Computed values

Crystal & Symmetry & Case & Method & Result & measured \\
\hline
molybdenum mononitride & P6$_{3}$/mmc, No. 194 & - & PBEsol+DMFT at 600 K, paramagnetic & DMFT mass enhancement 1/Z 1.12; Sommerfeld parameter γ per f.u. in dynamical mean-field theory (DMFT) 1.9 mJ/(mol K²); DMFT local moment μ$_{loc}$ (instantaneous) 1.67 μB; long-time local moment from DMFT 0.08 μB; DMFT spectral gap in the paramagnetic state 0.0 eV & MoN (hexagonal, ordered, P63mc): band gap = 0 eV (a metal, no gap) \\
ScNb$_{2}$O$_{6}$ & P2$_{1}$/c, No. 14 & - & r2SCAN+DMFT at 600 K, paramagnetic & DMFT mass enhancement 1/Z 1.29; Sommerfeld parameter γ per f.u. in dynamical mean-field theory (DMFT) 12.6 mJ/(mol K²); DMFT local moment μ$_{loc}$ (instantaneous) 1.39 μB; long-time local moment from DMFT 0.20 μB; DMFT spectral gap in the paramagnetic state 0.0 eV & - \\
MgTaN$_{2}$ & I4$_{1}$/amd, No. 141 & - & r2SCAN+DMFT at 600 K, paramagnetic & DMFT mass enhancement 1/Z 1.07; Sommerfeld parameter γ per f.u. in dynamical mean-field theory (DMFT) 1.9 mJ/(mol K²); DMFT local moment μ$_{loc}$ (instantaneous) 1.52 μB; long-time local moment from DMFT 0.04 μB; DMFT spectral gap in the paramagnetic state 0.0 eV & - \\
V$_{2}$Cr$_{2}$C$_{3}$ & Cmcm, No. 63 & double counting: fixed, bands: r2scan, kelvin: 600 & r2SCAN+DMFT at 600 K with a fixed double counting, paramagnetic & DMFT mass enhancement 1/Z 1.35; Sommerfeld parameter γ per f.u. in dynamical mean-field theory (DMFT) 19.2 mJ/(mol K²); DMFT long-time local moment along one axis in the paramagnetic state, maximum over sites 0.47 μB; largest instantaneous local magnetic moment along one axis from DMFT 1.99 μB & - \\
Li$_{3}$Cu$_{2}$O$_{4}$ & C2/m, No. 12 & - & PBEsol+DMFT at 600 K, paramagnetic & DMFT mass enhancement 1/Z 2.24; Sommerfeld parameter γ per f.u. in dynamical mean-field theory (DMFT) 31.0 mJ/(mol K²); DMFT local moment μ$_{loc}$ (instantaneous) 0.879 μB; long-time local moment from DMFT 0.42 μB; DMFT spectral gap in the paramagnetic state 0.0 eV & - \\
ZrNb$_{3}$N$_{4}$ & Pm-3m, No. 221 & - & PBEsol+DMFT at 600 K, paramagnetic & DMFT mass enhancement 1/Z 1.13; Sommerfeld parameter γ per f.u. in dynamical mean-field theory (DMFT) 9.4 mJ/(mol K²); DMFT local moment μ$_{loc}$ (instantaneous) 1.602 μB; long-time local moment from DMFT 0.12 μB; DMFT spectral gap in the paramagnetic state 0.0 eV & - \\
ScTi$_{5}$N$_{6}$ & C2/m, No. 12 & - & PBEsol+DMFT at 600 K, paramagnetic & DMFT mass enhancement 1/Z 1.19; Sommerfeld parameter γ per f.u. in dynamical mean-field theory (DMFT) 12.4 mJ/(mol K²); DMFT local moment μ$_{loc}$ (instantaneous) 1.425 μB; long-time local moment from DMFT 0.09 μB; DMFT spectral gap in the paramagnetic state 0.0 eV & - \\